First-principles data

compound & symmetry & functional & result \\
\hline
rhodium copper silicide Rh$_{2}$CuSi$_{2}$ & P4/mbm & hybrid DFT (HSE06) & density of electronic states g(E) within roughly 0.2 eV on either side of the Fermi level 0.162 states/eV per atom \\
titanium zirconium germanide TiZrGe & Pmm2 & DFT (r2SCAN) & density of electronic states g(E) within roughly 0.2 eV on either side of the Fermi level 0.779 states/eV per atom; Drude ħω_p (rms average over x, y and z) 3.470 eV \\